Computed values

| Compound | Symmetry | Case | Method | Remark | Result |
|---|---|---|---|---|---|
| TiIr2In | P4/mmm | on the lattice of ScIr2In | PBEsol | - | ab-plane ρ × λ 75.58 10⁻¹⁶ Ω m²; c-axis resistivity–mean free path product 6.107 10⁻¹⁶ Ω m² |
| TaRh | P4/mmm | - | r2SCAN | - | ab-plane ρ × λ 6.347 10⁻¹⁶ Ω m²; c-axis resistivity–mean free path product 6.222 10⁻¹⁶ Ω m² |
| Sc3Zn2In | P4/mmm | - | PBEsol | - | ab-plane ρ × λ 14.18 10⁻¹⁶ Ω m²; c-axis resistivity–mean free path product 24.45 10⁻¹⁶ Ω m²; Hill-averaged Poisson ratio 0.267; speed of sound (longitudinal, polycrystalline) 5.048 km/s; transverse wave speed cT in a polycrystalline solid 2.847 km/s; Debye temperature ΘD from the average sound velocity 352.3 K |
| NbAs | P4/nmm | cell parameters taken from HfAs | PBEsol | - | ab-plane ρ × λ 6.478 10⁻¹⁶ Ω m²; c-axis resistivity–mean free path product 23.61 10⁻¹⁶ Ω m² |
| BaLaPd2P2 | P-3m1 | - | PBEsol | - | ab-plane ρ × λ 17.91 10⁻¹⁶ Ω m²; c-axis resistivity–mean free path product 635.8 10⁻¹⁶ Ω m²; Hill-averaged Poisson ratio 0.311; speed of sound (longitudinal, polycrystalline) 4.558 km/s; transverse wave speed cT in a polycrystalline solid 2.389 km/s; Debye temperature ΘD from the average sound velocity 284.1 K |
| MgPd2Zn | P4/mmm | - | r2SCAN | - | ab-plane ρ × λ 14.53 10⁻¹⁶ Ω m²; c-axis resistivity–mean free path product 8.557 10⁻¹⁶ Ω m² |
| Y2LiSn | P4/mmm | - | GAM | doubtful: it relaxed to a cell whose proportions differ from the given one's by over 8% | ab-plane ρ × λ 16.06 10⁻¹⁶ Ω m²; c-axis resistivity–mean free path product 17.34 10⁻¹⁶ Ω m² |
| TiMoP2 | P-3m1 | - | PBEsol | - | ab-plane ρ × λ 15.89 10⁻¹⁶ Ω m²; c-axis resistivity–mean free path product 21.44 10⁻¹⁶ Ω m² |
| NbPd2P2 | P-3m1 | - | PBEsol | - | ab-plane ρ × λ 12.45 10⁻¹⁶ Ω m²; c-axis resistivity–mean free path product 9.470 10⁻¹⁶ Ω m²; Hill-averaged Poisson ratio 0.366; speed of sound (longitudinal, polycrystalline) 5.625 km/s; transverse wave speed cT in a polycrystalline solid 2.585 km/s; Debye temperature ΘD from the average sound velocity 348.5 K |
| TiPd2Zn | P4/mmm | - | PBEsol | - | ab-plane ρ × λ 8.422 10⁻¹⁶ Ω m²; c-axis resistivity–mean free path product 21.23 10⁻¹⁶ Ω m² |
| ZrCdAg2 | I-4m2 | - | r2SCAN | - | ab-plane ρ × λ 18.02 10⁻¹⁶ Ω m²; c-axis resistivity–mean free path product 17.72 10⁻¹⁶ Ω m² |
| IrRh2 | P-3m1 | - | r2SCAN | - | ab-plane ρ × λ 3.637 10⁻¹⁶ Ω m²; c-axis resistivity–mean free path product 4.411 10⁻¹⁶ Ω m² |
| Pd | Fm-3m | +1.6% uniaxial strain along [111] | r2SCAN-L | - | ab-plane ρ × λ 4.252 10⁻¹⁶ Ω m²; c-axis resistivity–mean free path product 5.172 10⁻¹⁶ Ω m²; energy difference ΔE with respect to the unstrained lattice 0.867 meV/atom; σ (uniaxial, tension positive) 2.472 GPa |
| TiZr2Al | I4/mmm | - | r2SCAN | - | ab-plane ρ × λ 10.76 10⁻¹⁶ Ω m²; c-axis resistivity–mean free path product 24.63 10⁻¹⁶ Ω m² |
| LaScSbTe | R3m | - | r2SCAN | - | ab-plane ρ × λ 21.61 10⁻¹⁶ Ω m²; c-axis resistivity–mean free path product 18.62 10⁻¹⁶ Ω m² |
| CaF2-type CoSi2 | - | (111) in-plane biaxial strain of +1% | PBEsol | - | ab-plane ρ × λ 9.387 10⁻¹⁶ Ω m²; c-axis resistivity–mean free path product 9.250 10⁻¹⁶ Ω m²; energy difference ΔE with respect to the unstrained lattice 2.894 meV/atom; average in-plane stress (tensile positive) 3.593 GPa |